DFT results

Cl diffusion along the Σ13 (320)[001] symmetric tilt grain boundary in fcc Cu; RPBE (remark: the same calculation in r2SCAN missed its lab check); migration energy of the Cl–vacancy pair on Cu sites along [001] 0.98 eV; migration energy of the Cl–vacancy pair on Cu sites along [2-30] 1.32 eV